Computed values

| Crystal | Symmetry | System | Theory | Strain energy E_s [meV atom⁻¹] | Mean in-plane stress σ_∥ (positive = tensile) [GPa] |
|---|---|---|---|---|---|
| ordered Ga0.5Al0.5N | R3m | -1.6% (0001) biaxial strain | PET-MAD-S 1.6 (machine-learned potential) | 8.554 | -8.099 |
| tetragonal germanium dioxide | - | +3% (100) biaxial strain | optB86b-vdW | 19.20 | 10.98 |